Computed values

HSE06 hybrid DFT run on a Si vacancy with added H near the interface of SiO2 on the polar faces of 4H-SiC, 0.7 Å into the 4H-SiC from interface 1, the Si face, (0001), of 4H-SiC against SiO2 (remark: one site in one model; the defect moves or rebonds away from this site; includes a wider rearrangement of the stack; not checked against measurements) finished: E_bind of H (isolated-atom reference, positive = stable against loss of the atom), same charge 0 with and without the atom = 3.40 eV, binding energy relative to an isolated H atom with the Fermi level at midgap of 4H-SiC (positive = bound) = 2.74 eV
HSE06 hybrid DFT run on O-site C complexed with added H near the boundary between amorphous Al2O3 and the (001) face of bixbyite In2O3, 2.5 Å into the bixbyite In2O3 from interface 1 (remark: one site in one model; includes a wider rearrangement of the stack; not checked against measurements) finished: E_bind of H (isolated-atom reference, positive = stable against loss of the atom), same charge +2 with and without the atom = 0.97 eV
r2SCAN meta-GGA run on C on O's site with added H near the interface of amorphous Al2O3 on β-Ga2O3(-201), 3.4 Å into the β-Ga2O3 from interface 1 (remark: one site in one model; includes a wider rearrangement of the stack; an unsure charge correction; not checked against measurements) finished: E_bind of H (isolated-atom reference, positive = stable against loss of the atom), same charge +3 with and without the atom = 3.20 eV
r2SCAN meta-GGA run on C on Ga's site with added H near the interface of Al2O3 on GaN(0001), 1.3 Å into the GaN from interface 1, the Ga face, (0001), of GaN against Al2O3 (remark: one site in one model; the passivant doesn't stay bonded at the defect; not checked against measurements) finished: E_bind of H (isolated-atom reference, positive = stable against loss of the atom), same charge +1 with and without the atom = 2.55 eV
HISS run on V_N–H complex near the Si(001)/Si3N4 interface, 2.1 Å into the amorphous Si3N4 from interface 1 (remark: one site in one model; a lower state of another sort isn't counted; not checked against measurements) finished: E_bind of H (isolated-atom reference, positive = stable against loss of the atom), same charge +1 with and without the atom = 2.28 eV
r2SCAN meta-GGA run on W on Ga's site with added H near the interface of amorphous SiO2 on β-Ga2O3(-201), 2.6 Å into the β-Ga2O3 from interface 1 (remark: one site in one model; not checked against measurements) finished: E_bind of H (isolated-atom reference, positive = stable against loss of the atom), same charge +3 with and without the atom = 2.91 eV, E_bind of H (isolated-atom reference, positive = stable against loss of the atom), same charge +2 with and without the atom = 2.01 eV, binding energy (positive if bound) relative to a free H atom (Fermi level at the VBM of β-Ga2O3) = 3.62 eV, binding energy (positive if bound) relative to a free H atom (Fermi level at mid-gap of β-Ga2O3) = 2.44 eV
HSE06 hybrid DFT run on C_O + H near the interface of amorphous SiO2 on amorphous InGaZnO4, 2.5 Å into the amorphous InGaZnO4 from interface 2 (remark: one site in one model; includes a wider rearrangement of the stack; an unsure charge correction; its depth differs with its charge; not checked against measurements) finished: E_bind of H (isolated-atom reference, positive = stable against loss of the atom), same charge +3 with and without the atom = 3.53 eV